{"compound": "gas-phase reaction Ru(C6H6)(C4H6) → Ru(C6H6) + butadiene", "system": "C4H6: butadiene", "method": "CCSD(T)//PBE0-D3(BJ)", "remark": "not checked against measurements", "bond-breaking enthalpy at 298 K [kJ/mol]": 369.5}
{"compound": "gas-phase reaction WO2Et2 → WO2Et + Et", "method": "ωB97M(2)//PBE0-D3(BJ)", "bond-breaking enthalpy at 298 K [kJ/mol]": 315.7}
{"compound": "gas-phase reaction SiF3(hfac) → SiF3 + hfac", "system": "hfac: hexafluoroacetylacetonato", "method": "CCSD(T)//PBE0-D3(BJ)", "remark": "not checked against measurements", "bond-breaking enthalpy at 298 K [kJ/mol]": 451.1}
{"compound": "gas-phase reaction BiCl → Bi + Cl", "method": "PBE0-D3(BJ)", "remark": "not checked against measurements; spin-orbit coupling is treated only roughly", "bond-breaking enthalpy at 298 K [kJ/mol]": 301.2, "reaction entropy at a temperature of 298 K and a pressure of 1 bar [J/(mol K)]": 97}
{"compound": "gas-phase reaction WO2(OtBu)2 → WO2(OtBu) + OtBu", "method": "CCSD(T)//PBE0-D3(BJ)", "remark": "not checked against measurements", "bond-breaking enthalpy at 298 K [kJ/mol]": 465.8}
{"compound": "gas-phase reaction BMe2 → BMe + Me", "method": "CCSD(T)//PBE0-D3(BJ)", "remark": "not checked against measurements", "bond-breaking enthalpy at 298 K [kJ/mol]": 298.0}
{"compound": "gas-phase reaction Ge(nacnac)2 → Ge(nacnac) + nacnac", "system": "nacnac: N,N'-dimethyl-2,4-pentanediiminato", "method": "ωB97M(2)//PBE0-D3(BJ)", "remark": "not checked against measurements; a ground state's spin is unsure", "bond-breaking enthalpy at 298 K [kJ/mol]": 132.5}
{"compound": "the gas-phase reaction ZnCl2(NMe3) → ZnCl2 + NMe3", "method": "r²SCAN-D4//PBE0-D3(BJ)", "remark": "not checked against measurements", "bond-breaking enthalpy at 298 K [kJ/mol]": 102.7}
{"compound": "gas-phase reaction CoCp(CO)(N2) → CoCp(N2) + CO", "method": "ωB97M(2)//PBE0-D3(BJ)", "remark": "this method missed its lab check; far from the other functionals; a ground state's spin is unsure", "bond-breaking enthalpy at 298 K [kJ/mol]": 268.6}
{"compound": "the gas-phase reaction Zr(OMe)4(NH2Me) → Zr(OMe)4 + MeNH2", "method": "PBE0-D3(BJ)", "remark": "not checked against measurements", "bond-breaking enthalpy at 298 K [kJ/mol]": 59.5, "reaction entropy at a temperature of 298 K and a pressure of 1 bar [J/(mol K)]": 139}
{"compound": "gas-phase reaction SePhCl → SeCl + Ph", "method": "r²SCAN-D4//PBE0-D3(BJ)", "remark": "not checked against measurements", "bond-breaking enthalpy at 298 K [kJ/mol]": 284.3}
{"compound": "gas-phase reaction TiFCl3 → TiFCl2 + Cl", "method": "CCSD(T)//PBE0-D3(BJ)", "bond-breaking enthalpy at 298 K [kJ/mol]": 374.9}
{"compound": "the gas-phase reaction Ti(MeCp)(OH)3 → Ti(MeCp)(OH)2 + OH", "method": "CCSD(T)//PBE0-D3(BJ)", "remark": "not checked against measurements", "bond-breaking enthalpy at 298 K [kJ/mol]": 402.5}
{"compound": "gas-phase reaction BHEt2 → BEt2 + H", "method": "r²SCAN-D4//PBE0-D3(BJ)", "remark": "not checked against measurements", "bond-breaking enthalpy at 298 K [kJ/mol]": 411.9}
{"compound": "the gas-phase reaction B(NEtMe)3 → B(NEtMe)2 + NEtMe", "method": "ωB97M(2)//PBE0-D3(BJ)", "remark": "not checked against measurements", "bond-breaking enthalpy at 298 K [kJ/mol]": 459.1}
{"compound": "gas-phase reaction SiH(NMe2)3 → SiH(NMe2)2 + NMe2", "method": "CCSD(T)//PBE0-D3(BJ)", "remark": "not checked against measurements", "bond-breaking enthalpy at 298 K [kJ/mol]": 408.0}
{"compound": "the gas-phase reaction NHCl2 → NCl2 + H", "method": "ωB97M(2)//PBE0-D3(BJ)", "remark": "not checked against measurements", "bond-breaking enthalpy at 298 K [kJ/mol]": 335.5}
{"compound": "gas-phase reaction GeH3(OMe) → GeH3 + OMe", "method": "CCSD(T)//PBE0-D3(BJ)", "remark": "not checked against measurements", "bond-breaking enthalpy at 298 K [kJ/mol]": 367.5}
{"compound": "gas-phase reaction InBr3(NMe3) → InBr3 + NMe3", "method": "CCSD(T)//PBE0-D3(BJ)", "bond-breaking enthalpy at 298 K [kJ/mol]": 150.0}
{"compound": "gas-phase reaction Mo(NEtMe)5 → Mo(NEtMe)4 + NEtMe", "method": "PBE0-D3(BJ)", "remark": "not checked against measurements", "bond-breaking enthalpy at 298 K [kJ/mol]": 113.9, "reaction entropy at a temperature of 298 K and a pressure of 1 bar [J/(mol K)]": 214}
{"compound": "gas-phase reaction TaF4(OtBu) → TaF4 + OtBu", "method": "CCSD(T)//PBE0-D3(BJ)", "remark": "not checked against measurements", "bond-breaking enthalpy at 298 K [kJ/mol]": 473.3}
{"compound": "gas-phase reaction IrCp(chd) → Ir(chd) + Cp", "system": "chd: 1,3-cyclohexadiene", "method": "r²SCAN-D4//PBE0-D3(BJ)", "remark": "not checked against measurements", "bond-breaking enthalpy at 298 K [kJ/mol]": 496.8}
{"compound": "gas-phase reaction AlH2(hmds) → AlH2 + hmds", "system": "hmds: bis(trimethylsilyl)amido", "method": "CCSD(T)//PBE0-D3(BJ)", "remark": "not checked against measurements", "bond-breaking enthalpy at 298 K [kJ/mol]": 471.7}
{"compound": "gas-phase reaction Ti(vinyl)Cl3 → TiCl3 + vinyl", "method": "CCSD(T)//PBE0-D3(BJ)", "remark": "not checked against measurements", "bond-breaking enthalpy at 298 K [kJ/mol]": 256.9}
{"compound": "gas-phase reaction Ag(OH) → Ag + OH", "method": "ωB97M(2)//PBE0-D3(BJ)", "remark": "not checked against measurements", "bond-breaking enthalpy at 298 K [kJ/mol]": 238.2}
{"compound": "gas-phase reaction Zn(NMe2)2 → Zn(NMe2) + NMe2", "method": "ωB97M(2)//PBE0-D3(BJ)", "remark": "not checked against measurements", "bond-breaking enthalpy at 298 K [kJ/mol]": 299.4}
{"compound": "gas-phase reaction Ta(NH2)5 → Ta(NH2)4 + NH2", "method": "ωB97M-V//PBE0-D3(BJ)", "remark": "not checked against measurements", "bond-breaking enthalpy at 298 K [kJ/mol]": 342.9, "Gibbs free energy of reaction at 298 K and 1 bar [kJ/mol]": 294, "Gibbs free energy of reaction at 500 K and 1 bar [kJ/mol]": 262, "Gibbs free energy of reaction at 700 K and 1 bar [kJ/mol]": 230}
{"compound": "gas-phase reaction GeCl3(NiPr2) → GeCl3 + NiPr2", "method": "r²SCAN-D4//PBE0-D3(BJ)", "remark": "not checked against measurements", "bond-breaking enthalpy at 298 K [kJ/mol]": 259.5}
{"compound": "gas-phase reaction Fe(Me-amd)3 → Fe(Me-amd)2 + Me-amd", "system": "Me-amd: N,N'-dimethylacetamidinato", "method": "r²SCAN-D4//PBE0-D3(BJ)", "remark": "not checked against measurements; a ground state's spin is unsure", "bond-breaking enthalpy at 298 K [kJ/mol]": 209.7}
{"compound": "gas-phase reaction Li(OEt) → Li + OEt", "method": "ωB97M(2)//PBE0-D3(BJ)", "remark": "not checked against measurements", "bond-breaking enthalpy at 298 K [kJ/mol]": 370.0}
{"compound": "gas-phase reaction InCl2(NHMe) → InCl2 + NHMe", "method": "ωB97M(2)//PBE0-D3(BJ)", "remark": "not checked against measurements", "bond-breaking enthalpy at 298 K [kJ/mol]": 263.6}
{"compound": "gas-phase reaction Ni(vtms)(CO)3 → Ni(vtms)(CO)2 + CO", "system": "vtms: vinyltrimethylsilane", "method": "PBE0-D3(BJ)", "remark": "this method missed its lab check", "bond-breaking enthalpy at 298 K [kJ/mol]": 66.3, "reaction entropy at a temperature of 298 K and a pressure of 1 bar [J/(mol K)]": 151}